Calculated properties

PBEsol predicts that an asymmetric Σ75 (3 -4 0)/(2 -11 10) coincidence site lattice boundary of 52.2° misorientation in CsCl-type NiAl with Al substituted for Ni (lowest arrangement found, 3.25 antisite atoms per nm²) (remark: not checked against measurements) has a mean energy change per antisite atom on segregation from a substitutional site in bulk NiAl (negative if bound) of -1.37 eV.